First-principles data

According to derived from displacements and Berry phases for the dielectric response (r2SCAN), monoclinic Gd₅Y₃O₁₂ [C2, no. 5] has a mean infrared-active phonon frequency of 289 cm-1.

According to derived from displacements and Berry phases for the dielectric response (r2SCAN+U), Cs2CoSiO4 [Cmc21] has a mean infrared-active phonon frequency of 107 cm-1.